Crystal; Symmetry; Method; Result
C12H8Br2HgN4; P-1, no. 2; r²SCAN+rVV10; "per-atom electron population of the occupied Hg(5d) states 9.9; occupied Hg 5d band center relative to the valence band maximum -5.07 eV; per-atom electron population of the occupied C(2p) states 2.7; occupied C 2p band center relative to the valence band maximum -4.89 eV; per-atom electron population of the occupied N(2p) states 3.6; occupied N 2p band center relative to the valence band maximum -3.25 eV"
SrIn4; C2/m, no. 12; r2SCAN; DOS at E_F 0.32 per eV per atom
La4Ru2Sn; Cc, no. 9; r2SCAN; formation energy from the elements -0.45 eV atom⁻¹
La2MgIr4Sn3; P-4m2, no. 115; r2SCAN; "volume-normalised absorption cross-section of a small spherical particle in water over 400–700 nm 15 μm²/μm³; volume-normalised absorption cross-section of a small spherical particle in water over 700–1350 nm 6.1 μm²/μm³"